clean (110) surface of tungsten, surface W atom (bonded to H and 10 W, and to C and Hf of the adsorbate; 0.1 Å above the adsorbate-free surface's top heavy atom; one of 3 alike) beside reacted HfCp2Me2 (split into C10H10Hf (on W) and 2 × CH3 (on W)), coverage 0.88 × 10¹⁴ cm⁻²
functional: r2SCAN ΔSCF on r2SCAN+rVV10 geometries
remark: its lab check passed, but had no case like this; other products may be lower
EB(W 4f7/2) (EF = 0, calibrated to one experimental line): 31.18 eV
tungsten 4f7/2 core-electron binding energy shift (ΔCEBE) from the same level in the substrate: -0.21 eV
initial-state term of ΔEB(W 4f7/2) relative to the substrate line: -0.11 eV
final-state relaxation term in BE(W 4f7/2) − BE(substrate W 4f7/2): -0.10 eV